{"compound": "amorphous SiO2 surface model (OH coverage = 4.1 nm⁻²)", "system": "band of the Si-O stretch of OH bonded to Si (mixed with the bend of OH bonded to Si; motion of the slab's own bonds; the lower in wavenumber of 2 such; one mode per cell) at the reacting site after the step O-H* + SiCl4 → O-SiCl3* + HCl, 1.5 nm² surface cell", "method": "rev-vdW-DF2", "remark": "such values missed their lab check in r2SCAN+rVV10; one small patch, and a learned potential made the glass; the product may have lower forms", "harmonic wavenumber [cm-1]": 879}